Simulation summary

YZr2Rh [P4mm] by HSE (remark: doubtful: it relaxed to a cell whose proportions differ from the given one's by over 8%) -> lowest optical phonon at the zone centre (negative if imaginary) 70.49 cm⁻¹